At the DFT-r2SCAN level, Ir-193 Mossbauer data on monoclinic Ir2La2Si (C2/c, no. 15) shows a quadrupole splitting (Ir) of 6.98 mm/s, a field gradient Vzz (Ir) of 44.1 ×10²¹ V/m² and a field gradient's asymmetry (Ir) of 0.41. According to r2SCAN + SOC, Ta3MnFe8 (R3m) has an orbital moments (spins along c, Mn) of -0.004 μB and an orbital moments (spins along a, Mn) of -0.006 μB. At the r2SCAN + SOC level, p-type carriers in rhombohedral Bi4Te3S3 (R3m, no. 160) (remark: The undoped crystal's own electrons and holes change the coefficient by 10 μV/K or more up to 10¹⁹ per cm³ at 300 K, up to 10²⁰ at 600 K and up to 10²⁰ at 900 K, and the second set's often at heavier doping and lower temperature too. Those values, of which some even have their sign reversed, hang on the gap, and on giving electrons and holes the same relaxation time. r2SCAN usually makes a gap too narrow. HSE06 gives these bands a gap of 0.03 eV) shows a highest power factor over relaxation time (300 K) of 3.9 ×10¹⁰ W/(m K² s), a highest power factor over relaxation time (600 K) of 9.6 ×10¹⁰ W/(m K² s) and a highest power factor over relaxation time (900 K) of 19 ×10¹⁰ W/(m K² s). According to r2SCAN+rVV10, monoclinic HgAg2SiTe3Se (Cm, no. 8) has a rms displacement at 298 K (Ag, a) of 0.190 Å, a rms displacement at 298 K (Ag, b) of 0.214 Å, a rms displacement at 298 K (Ag, c) of 0.206 Å, a rms displacement at 298 K (Hg, a) of 0.212 Å, a rms displacement at 298 K (Hg, b) of 0.170 Å and a rms displacement at 298 K (Hg, c) of 0.182 Å. According to r2SCAN + SOC, electrons in the conduction band of rhombohedral InBi3S6 (R3m, no. 160) (remark: The undoped crystal's own electrons and holes change the coefficient by 10 μV/K or more up to 10¹⁹ per cm³ at 900 K, and the second set's often at heavier doping and lower temperature too. Those values hang on the gap, and on giving electrons and holes the same relaxation time. r2SCAN usually makes a gap too narrow. HSE06 gives these bands a gap of 0.81 eV) has a highest power factor over relaxation time (with a coefficient of at least 100 microvolt per K, 900 K) of 8.6 ×10¹⁰ W/(m K² s). At the r2SCAN + SOC level, orthorhombic Ir4NiMn3 (Pmmm, no. 47) shows a magnetic anisotropy constant of 6.41 MJ/m³, a magnetic anisotropy energy of 1.1 meV per magnetic atom, a magnetic anisotropy field of 40 T, a magnetic hardness parameter of 6.96 and a bound on the energy product of 33 kJ/m³. According to r2SCAN with HSE06 band edges, interstitial Ca in Ca2ZrO4 (Pbam) (in the growth that favours it most) (remark: further charges may be stable) has a formation energy with Fermi level in mid gap of 0.86 eV. According to DFT-r2SCAN, hexagonal GaAuSc4C2 (P-6m2, no. 187) has a field gradient Vzz (Au) of 21.6 ×10²¹ V/m², a field gradient's asymmetry (Au) of 0.00, a quadrupole coupling size (Au) of 285 MHz and a highest NQR line (Au) of 143 MHz.